Calculated properties

formula, space group, functional, result
AlYSr2Te5, Cmc2_1, r2SCAN+rVV10, hole effective mass along the b axis 0.38 m_e; hole effective mass along the a axis 1.4 m_e; effective hole mass along the crystallographic c axis 1.8 m_e
GaScLa2O6, P2_1/c, r2SCAN meta-GGA, hole mass 13° off the c-axis 1.1 m_e; hole effective mass along the b axis 1.8 m_e; effective mass of holes at 13° to the bc-plane normal 2.5 m_e
SnCrKSe4, Pm, r2SCAN+rVV10, hole effective mass along the b axis 0.39 m_e; hole effective mass along the a axis 1.7 m_e; hole effective mass m_h* normal to the (001) plane 43 m_e
YLi3Br4Cl2, C2, r2SCAN+rVV10, hole mass along an axis tilted 2° from [101] 0.53 m_e; hole mass along an axis tilted 2° from [10−1] 2.9 m_e; hole effective mass along the b axis 11 m_e
SrAs, P-62m, r2SCAN+rVV10, m_h (∥ ab) 0.81 m_e; effective hole mass along the crystallographic c axis 0.45 m_e
Ti2PaNa3S6, C2/m, r2SCAN meta-GGA, hole effective mass along the b axis 3.3 m_e; effective mass of holes at 7° to the bc-plane normal 5.9 m_e; hole mass 7° off the c-axis 14 m_e
C5H9NO6S, P-1, r2SCAN+rVV10, hole effective mass at 8° from the a axis 4.4 m_e; hole mass along an axis tilted 18° from [101] 19 m_e; effective mass of holes at 14° to the ac-plane normal 36 m_e
LiAlI4 (lithium tetraiodoaluminate), I-4, r2SCAN+rVV10, m_h (∥ ab) 3.4 m_e; effective hole mass along the crystallographic c axis 2.0 m_e
Sr2SbCl, I4_1/amd, r2SCAN+rVV10, m_h (∥ ab) 0.41 m_e; effective hole mass along the crystallographic c axis 0.42 m_e
Au2Tl2P2Se6, C2/m, r2SCAN+rVV10, hole effective mass along the b axis 0.53 m_e; hole mass along an axis tilted 11° from [101] 0.70 m_e; hole mass along an axis tilted 14° from [10−1] 3.1 m_e
C10H17N5O5, P2_1, r2SCAN+rVV10, hole effective mass along the b axis 1.2 m_e
YBiCu2O2Se2, P4mm, r2SCAN meta-GGA, m_h (∥ ab) 1.4 m_e; effective hole mass along the crystallographic c axis 3.1 m_e
Cs2InBr5, I4mm, r2SCAN+rVV10, m_h (∥ ab) 2.1 m_e; effective hole mass along the crystallographic c axis 9.0 m_e
AgSiP, R3m, r2SCAN meta-GGA, m_h (∥ ab) 1.9 m_e; effective hole mass along the crystallographic c axis 0.15 m_e
PtMn2Br8, C2/m, r2SCAN+U+rVV10, effective mass of holes in the [101] direction 2.8 m_e; hole mass 26° off the c-axis 4.5 m_e; hole effective mass along the b axis 6.3 m_e
Ca2Mg(PO4)2·2H2O, P-1, r2SCAN meta-GGA, hole mass along an axis tilted 17° from [10−1] 2.5 m_e; hole effective mass at 15° from the b axis 3.8 m_e; hole mass along an axis tilted 5° from [111] 7.4 m_e